Computed values

Compound; Space group; Method; Formation energy from the elements [eV per atom]
Bi3Ge5BTeO18; P1; r2SCANh; -1.65
intermetallic NiCu4Zn; C2, #5; r2SCAN meta-GGA; -0.05
CaCu4P2; P42/mnm; DFT (PBEsol); -0.50
intermetallic CsPt3In5Ga; Pmmn, #59; r2SCAN+rVV10; -0.48